Simulation summary

Formula & Space group & System & Theory & Remark & Result \\
\hline
(111) surface of silicon with one H atop every top-layer Si atom & - & etch step (*Si)3SiF + HF(g) + HF(g) → (*Si)2SiF2 + *SiH + HF(g) (HF breaking the Si-Si back bond, with a second HF as the proton's relay), lateral cell area of 1.15 nm² & transition-state theory on RPBE//r²SCAN+rVV10 & r2SCAN+rVV10 missed its lab check on barriers & log10 of the unimolecular rate constant in s⁻¹ at 25 °C, adsorbed state to transition state -20.6 \\
amorphous In-Ga-O with In:Ga = 1:1 & - & In atom (bonded to 7 O at 2.09 to 2.53 Å), non-defective cell, melt-quench realization 4 & HSE06 on r²SCAN geometries & such values missed their lab check, which had only other elements; a learned potential made the glass & indium-115 quadrupolar coupling C_Q -195 MHz \\
monoclinic HfO2 & P21/c & interstitial Ir, in its lowest form at each charge & DD-r²SCAN & not checked against measurements & relaxation volume in charge state +1 with the Fermi level at the valence band maximum 12.1 Å³; relaxation volume at charge +1, Fermi level at the bottom of the conduction band 13.3 Å³; ∂E^f/∂ε$_{biax}$, (001) plane, tensile ε > 0, q = +1, E$_F$ = VBM -257 meV/%; formation energy strain slope, uniaxial tension ∥ [100], q = +1, E$_F$ − E$_{VBM}$ = 0 -163 meV/% \\
IGZO & No. 10 & complex formed by a Si-for-Ga substitution and a Si-for-Ga substitution (Si$_\text{Ga}$–Si$_\text{Ga}$), Ga and Zn ordered in rows, charge +2, Ci but nearly C2h symmetry, local vibrational mode: the highest of 8 & HSE06 at r²SCAN's lattice & its lab check passed, but had no case like this & harmonic frequency ω 949 1/cm \\
the gas-phase dissociative ionization e⁻ + CuCl(CO) → CuCl⁺ + CO + 2 e⁻ & - & - & r²SCAN-D4//ωB97X-D3(BJ) & not checked against measurements & thermodynamic threshold (T = 0 K) 12.09 eV \\
amorphous SiO2 with 4.1 OH per nm² & - & reaction [C8H11O2Si]* + Mo(CO)6 → [C8H11O2Si]Mo(CO)5* + CO at a full inhibitor layer of trimethoxy(phenyl)silane (bound by SiPh(OMe)3 + H* → SiC8H11O2* + CH4O; 2.1 per nm²), less one molecule per cell,, 1.45 nm² cell, gas at 10 Pa & transition-state theory on rev-vdW-DF2//r²SCAN+rVV10 & not checked against measurements; one patch of a glass that a learned potential made; the reference layer relaxed to a lower form; the slab has a lower form; with estimated vibrations & log10(r$_{net}$ / s⁻¹) per site at 150 °C, competing reactions neglected -13.5; log10(r$_{net}$ / s⁻¹) per site at 250 °C, competing reactions neglected -11.0; log10(r$_{net}$ / s⁻¹) per site at 350 °C, competing reactions neglected -9.3 \\
(30$\bar{3}$2) twin grain boundary in WC-structured MoP & - & - & r²SCAN + Landauer transport & this method missed its lab check on pure metals' clean boundaries & RA product 2.69 fΩ m²; 1 − T̄ (T̄ = mean electron transmission probability) 63.8 %; ballistic Landauer conductance per unit area 0.2368 ×10¹⁵ S/m² \\
reaction CH$_2$BrI(g) + e⁻ → CH$_2$I(g) + Br⁻(g) & - & - & PBE0-D3(BJ)//ωB97X-D3(BJ) & not checked against measurements & thermodynamic threshold (T = 0 K) -0.55 eV \\
free pair of neutral boron and cadmium atoms & - & lowest-lying state found, unrestricted orbitals & scalar-relativistic Hartree-Fock & unlike r2SCAN's & excess of α over β electrons at an interatomic distance of 0.6 Å 3; excess of α over β electrons at an interatomic distance of 0.7 Å 3; excess of α over β electrons at an interatomic distance of 0.8 Å 3 \\
clean Mo(110) & - & reaction [C5H7O2]* + Hf(NMe2)4 → NMe2* + [C5H7O2]Hf(NMe2)3* (Hf(NMe2)4 = tetrakis(dimethylamido)hafnium) at a full inhibitor layer of acetylacetone (enol) (bound by Hacac → C5H7O2* + ½ H2; 3.3 per nm²), less one molecule per cell,, lateral cell area: 1.54 nm² & optB88-vdW//r²SCAN+rVV10 & not checked against measurements; the reference layer relaxed to a lower form & saddle-point energy relative to the isolated reactants 0.35 eV; energy barrier with respect to the adsorbed state 1.34 eV; reaction energy from the separated reactants to the adsorbed products -0.07 eV \\
the reaction Ru(C6H6)(chd)* → Ru(cyclo[CCHCHCHCHCH])(chd)* + H* on Ru(0001) precovered with 5.0 O per nm² & - & 1.59 nm² cell, chd: 1,3-cyclohexadiene & RPBE//rev-vdW-DF2 & any barrier to entering the layer is left out & transition-state level on the energy profile, with the gas-phase reactant as zero 0.90 eV \\
the Σ5 (210)[001] symmetric tilt grain boundary in rock-salt ZrN & - & - & RPBE & not checked against measurements & specific grain boundary energy 1.595 J/m^2 \\
solid Zn(C11H22N2OPS)2 (C11H22N2OPS has SMILES CC(C)P([S-])(=NC(=O)N1CCCC1)C(C)C) & - & molecular crystal in the P$\bar{1}$ structure, primitive cell of 2 formula units & PBE0-D4//rev-vdW-DF2 & the same calculation in rev-vdW-DF2 missed its lab check on differences between like compounds & ΔE$_{sub}$ (static, no vibrations) 175.3 kJ mol⁻¹; molar enthalpy of sublimation at T = 298 K 170.7 kJ mol⁻¹; D4 term of the sublimation energy excluding zero-point and thermal effects 202.3 kJ mol⁻¹ \\
gallium(III) nitride & - & Sb-for-Ga substitution (Sb$_\text{Ga}$), charge state 0, defect concentration 1×10²⁰ cm⁻³, orientational average & r²SCAN + T-matrix and Boltzmann transport & this method missed its lab check & lattice thermal conductivity κ$_L$ at 300 K in the mass-only approximation for defect scattering 163 W/(m K); lattice thermal conductivity at 300 K with defect scattering from force-constant changes only 103 W/(m K) \\
amorphous Al2O3 with 7.2 OH per nm² & - & reaction Ru(dmbd)(CO)3 → Ru(dmbd)(CO)2* + CO (Ru(dmbd)(CO)3 = tricarbonyl(2,3-dimethylbutadiene)ruthenium), 1.11 nm² cell & rev-vdW-DF2//r²SCAN+rVV10 & r2SCAN+rVV10 missed its lab check on barriers; one patch of a glass that a learned potential made; the slab has a lower form & energy barrier with respect to the adsorbed state 1.63 eV; saddle-point energy relative to the isolated reactants 0.78 eV \\
gaseous WS3 & - & name: tungsten trisulfide & r²SCAN-D4//ωB97X-D3(BJ) & not checked against measurements; lacks the spin-orbit correction & vertical detachment energy of the anion 4.08 eV \\